When an O atom (bonded to 2 In and 1 Ga; 2.98 Å from the defect) at an O vacancy holding one H (charge +1; as H on metal; the missing O was bonded to 2 In and 2 Zn; nearest metals In at 2.2 Å, Zn at 2.3 Å, Zn at 3.2 Å, In at 3.3 Å and Ga at 3.5 Å) in low-density amorphous InGaZnO<sub>4</sub> (5.24 g/cm³) is calculated with r2SCAN (remark: such values missed their lab check; a learned potential made the glass; includes a lasting rearrangement of the glass), the C_Q (e²qQ/h) of ¹⁷O is 5.43 MHz and the EFG asymmetry parameter η is 0.19.